| formula | symmetry | system | method | result |
|---|---|---|---|---|
| ordered W₀.₅Mo₀.₅Se₂ | P6̄m2 | biaxial ε_∥ = +3%, (0001) plane | PBE+D3(BJ) | atomic volume 20.7 A^3/atom |
| ordered Hf₀.₂₅Ti₀.₇₅Si | Pm | biaxial ε_∥ = -1%, (001) plane | PBEsol | atomic volume 14.9 A^3/atom |
| ordered Sc₀.₅Al₀.₅N | I4̄2d | - | PBEsol | atomic volume 12.2 A^3/atom |
| TaNbCN | P3m1 | - | PET-OMat-S (machine-learned potential) | bulk modulus K 281 GPa |
| LiCoSi₂O₆ | Cc | - | r²SCAN | magnetization M 0.40 μB/atom |
| ordered Si₀.₅Sn₀.₅ | P3̄m1 | - | BLYP | density of states within about 0.2 eV of the Fermi energy 0.286 states/eV per atom; mean Fermi velocity ⟨v_F⟩ 4.146 10⁵ m/s |
| YTi₂CoH₆ | Amm2 | - | PBE | density of states within about 0.2 eV of the Fermi energy 0.470 states/eV per atom |
| Cs6OI4 | R-3c | - | PBE | atomic volume 53.1 A^3/atom |
| InGa₂Al₂P₅ | R3m | ε_biax = +3% in the (112̄0) plane, all other strains zero | PBEsol | average nearest-neighbor distance 2.427 Å; smallest first-neighbour distance of phosphorus 2.409 Å; first-shell P bond distance (max.) 2.604 Å |
| MoFe₂B₄ | Immm | biaxial ε_∥ = +2.25%, (100) plane | WC | magnetization M 0.21 μB/atom |
| TiV₂NbO₈ | Pm | - | r²SCAN | density of states within about 0.4 eV of the Fermi energy 0.228 states/eV per atom; spin polarisation near the Fermi level 69.08 %; largest atomic spin magnetic moment 1.390 μ_B |
| Mg₂Pd | P6₂22 | - | PBEsol | atomic volume 18.7 A^3/atom |